With PBEsol on r²SCAN geometries, we obtain for Ti on Zr's site (3.0 Å into the monoclinic ZrO2(010) from the electrode's outer plane; nearest its centre are Ti at 0.0 Å, O at 1.9 Å and O at 1.9 Å) in a stack of monoclinic ZrO2(010) between TiN(001) electrodes with 5.5 more O per nm² (remark: atoms' shifts narrowly missed their lab check; one small model of the interface) an initial-state O 1s core-electron binding energy shift (ΔCEBE) induced by the defect on one atom lying 1.9 Å from its centre, the lower in value of 2 classes at that radius of 0.22 eV, a defect-induced O 1s BE shift without final-state effects (mean of 2 atoms 1.9 Å from the defect center, higher signed value of the 2 site types there) of 0.31 eV, a mean initial-state O 1s core-level shift (CLS) in binding energy due to the defect for 2 atoms at 2.1 Å from its centre (lower in value of 2 inequivalent sets there) of 0.00 eV, an initial-state O 1s BE shift due to the defect for the atom with the higher of 2 distinct values 2.1 Å from its center of 0.05 eV, a defect-induced initial-state Ti 2p core-level shift for one atom 3.0 Å from the defect center of 0.03 eV and a defect-induced initial-state O 1s core-level shift for one atom 3.0 Å from the defect center of 0.00 eV.